Compound	Space group	System	Method	Result
BaIr2GaSn	P4/nmm, no. 129	(100) surface, 6.6-Å-thick slab	WC	density of states within about 0.2 eV of the Fermi level 0.596 states/eV per atom
ScNbSi	I4/mmm	(100) surface, 5.7 Å film	HISS	density of states within about 0.2 eV of the Fermi level 0.567 states/eV per atom
ordered Ga0.5Al0.5As0.5Sb0.5	R3m, no. 160	(11-20) surface, 4.2-Å-thick slab	DFT (LDA)	ionization energy 5.3 eV
Sr2Ag3ZnAl4	C222, no. 21	Au replacing Ag (4-fold site), 1 out of 9	hybrid DFT (HSE06)	density of states within about 0.4 eV of the Fermi level 0.384 states/eV per atom